{"formula": "interstitial H at the Σ11 (113)[1-10] symmetric tilt grain boundary in fluorite CoSi2", "case": "1.07 solute atoms per nm²", "xc": "DFT-PBEsol", "remark": "not checked against measurements", "segregation energy from the same sort of site in bulk CoSi2 (negative if bound) (most stable site) [eV]": -0.45}